First-principles data

Task: estimate the r2SCAN meta-GGA result for BaMg2Sb2 (P-3m1, #164).
Answer: frequency of the lowest Γ-point optical mode (negative values denote imaginary frequencies) 72.05 cm^-1, mean phonon thermal conductivity κph at a temperature of 300 K 7.088 W m-1 K-1, κL (⊥ c, 300 K) 7.293 W m-1 K-1, c-axis lattice thermal conductivity at 300 K 6.677 W m-1 K-1 and mean κ_lat of the monoisotopic crystal at T = 300 K 7.235 W m-1 K-1

When CdGa2S4 (I-4) is measured, the electronic permittivity is 6.2 (along c, 300 K) and the refractive index is 2.3 (single crystal, at 500 nm, in the basal plane).
Q: What does DFT (PBEsol) give for cadmium thiogallate (P-42m, #111)?
A: The frequency of the lowest Γ-point optical mode (negative values denote imaginary frequencies) is 70.54 cm^-1, the mean high-frequency relative permittivity is 6.114, the mean long-wavelength refractive index is 2.473 and the birefringence Δn (ne − no) is -0.045.

Q: What does PET-MAD-S 1.6 (machine-learned potential) give for Au2HPS4 (P1, #1)?
A: The frequency of the lowest Γ-point optical mode (negative values denote imaginary frequencies) is 42.88 cm^-1.

Q: What does HSE06 hybrid DFT give for Sc6TaSbO2 (Fm-3m, #225) (with the lattice vectors of Sc6TaNbO2)?
A: The frequency of the lowest Γ-point optical mode (negative values denote imaginary frequencies) is 65.57 cm^-1.